First-principles data

rhombohedral Ru [R-3m, #166] by PET-OMat-S (machine-learned potential) => lowest q = 0 optical phonon frequency ν$_{opt}$ (minus sign if imaginary) 129.8 cm-1
rhombohedral In$_3$BNSb$_3$ [R3m, #160] by PET-OMat-S (machine-learned potential) => lowest q = 0 optical phonon frequency ν$_{opt}$ (minus sign if imaginary) 25.30 cm-1
trigonal ZnHgTe$_2$ [P3m1, #156] by PBEsol => lowest q = 0 optical phonon frequency ν$_{opt}$ (minus sign if imaginary) 25.96 cm-1, κ$_l$,avg (300 K) 2.124 W/(m K), phonon thermal conductivity κ$_{ph}$ in the plane normal to c at 300 K 2.318 W/(m K), average κ$_L$ at 300 K (isotopically pure) 2.141 W/(m K)
tetragonal K$_2$FeGeTe$_4$ [I-42m, #121], uniaxial [001] strain of +0.5% by SevenNet-l3i5+D3(BJ) (machine-learned potential) => lowest q = 0 optical phonon frequency ν$_{opt}$ (minus sign if imaginary) 37.87 cm-1
CsAg2RhF6 [R-3] by r2SCAN => lowest q = 0 optical phonon frequency ν$_{opt}$ (minus sign if imaginary) 41.02 cm-1, average electronic part of the relative permittivity 2.908, directionally averaged long-wavelength refractive index 1.705, birefringence (n$_e$ − n$_o$) -0.021
rhombohedral Sc$_5$Al$_2$N$_7$ [R-3m, #166], (0001) in-plane biaxial strain of +1.5% by r2SCAN => lowest q = 0 optical phonon frequency ν$_{opt}$ (minus sign if imaginary) 91.02 cm-1, κ$_l$,avg (300 K) 13.18 W/(m K), phonon thermal conductivity κ$_{ph}$ in the plane normal to c at 300 K 12.68 W/(m K), κ$_{ph}$ ∥ c at 300 K 14.19 W/(m K), average κ$_L$ at 300 K (isotopically pure) 13.19 W/(m K)
tetragonal CuBiOTe [P4/nmm, #129], [100] axis strained by +1.5%, remaining dimensions unchanged by r2SCAN => lowest q = 0 optical phonon frequency ν$_{opt}$ (minus sign if imaginary) 12.80 cm-1
Rb2CdF2Cl2 [I4/mmm] by HSE06 => lowest q = 0 optical phonon frequency ν$_{opt}$ (minus sign if imaginary) 52.82 cm-1
Na2PbSnCl6 [R3], -3% uniaxial strain along [0001] by PBEsol => lowest q = 0 optical phonon frequency ν$_{opt}$ (minus sign if imaginary) 53.65 cm-1, average electronic part of the relative permittivity 3.774, directionally averaged long-wavelength refractive index 1.943, birefringence (n$_e$ − n$_o$) -0.021
tetragonal MoPd$_3$ [I4/mmm, #139] by r2SCAN => lowest q = 0 optical phonon frequency ν$_{opt}$ (minus sign if imaginary) 138.0 cm-1
CrB-type YGe [Cmcm], +2.4% shear strain between [010] and [100] by LDA => lowest q = 0 optical phonon frequency ν$_{opt}$ (minus sign if imaginary) 109.1 cm-1
tetragonal CuTlTe$_2$ [I-42d, #122], (001) in-plane biaxial strain of -1.5% by r2SCAN => lowest q = 0 optical phonon frequency ν$_{opt}$ (minus sign if imaginary) 37.19 cm-1
monoclinic Mn$_4$S$_3$Se [Cm, #8], with the lattice vectors of Cd$_4$S$_3$Se by PBEsol => lowest q = 0 optical phonon frequency ν$_{opt}$ (minus sign if imaginary) 64.36 cm-1
cubic CaTiF$_6$ [Fm-3m, #225] by PBEsol => lowest q = 0 optical phonon frequency ν$_{opt}$ (minus sign if imaginary) 21.14 cm-1
titanite-type CaGe$_2$O$_5$ [C2/c, #15] by PBEsol => lowest q = 0 optical phonon frequency ν$_{opt}$ (minus sign if imaginary) 75.90 cm-1, average electronic part of the relative permittivity 3.886, directionally averaged long-wavelength refractive index 1.971
hexagonal RbAgS [P-6m2, #187] by PBEsol => lowest q = 0 optical phonon frequency ν$_{opt}$ (minus sign if imaginary) 76.98 cm-1
Sn5GeSi3C3 [Cm], -1% biaxial strain in the (010) plane by PBEsol => lowest q = 0 optical phonon frequency ν$_{opt}$ (minus sign if imaginary) 63.66 cm-1
MgCd4O5 [I4/m], +2% biaxial strain in the (100) plane by PBEsol => lowest q = 0 optical phonon frequency ν$_{opt}$ (minus sign if imaginary) -51.55 cm-1
tetragonal TaIrRhZn [I-4m2, #119], uniaxial [001] strain of +0.75% by PBEsol => lowest q = 0 optical phonon frequency ν$_{opt}$ (minus sign if imaginary) 132.4 cm-1
trigonal Al$_6$P$_2$AsSb$_3$ [P3m1, #156], (11-20) in-plane biaxial strain of -1.5% by r2SCAN => lowest q = 0 optical phonon frequency ν$_{opt}$ (minus sign if imaginary) 36.62 cm-1
rhombohedral YSc$_2$AlN$_4$ [R-3m, #166], (10-10) in-plane biaxial strain of +1.6% by r2SCAN => lowest q = 0 optical phonon frequency ν$_{opt}$ (minus sign if imaginary) 117.7 cm-1
TiIrCoGe [I-4m2], +1% uniaxial strain along [001] by SG4 => lowest q = 0 optical phonon frequency ν$_{opt}$ (minus sign if imaginary) 122.3 cm-1
rhombohedral Cd$_3$Zn$_2$Se$_2$Te$_3$ [R3m, #160] by Stillinger-Weber (force field) => lowest q = 0 optical phonon frequency ν$_{opt}$ (minus sign if imaginary) 34.34 cm-1
orthorhombic Ta$_5$Ru [Cmmm, #65], uniaxial [100] strain of +3% by PBEsol => lowest q = 0 optical phonon frequency ν$_{opt}$ (minus sign if imaginary) 104.2 cm-1